Calculated properties

formula, symmetry, system, functional, remark, result
Cu2WS4, -, "sheet, +1% uniaxial strain in its plane, at right angles to a shortest lattice vector", PET-OMat-S (machine-learned potential), -, strain energy 0.682 meV/atom; uniaxial membrane stress (negative in compression) 0.513 N/m
orthorhombic WPdSi, Pnma, "(001)-plane biaxial strain: +2%, cell clamped out of plane", PET-MAD-S 1.6 (machine-learned potential), doubtful: it relaxed to a cell whose proportions differ from the given one's by over 8%, strain energy 15.68 meV/atom; direction-averaged in-plane stress σip (positive for tension) 8.101 GPa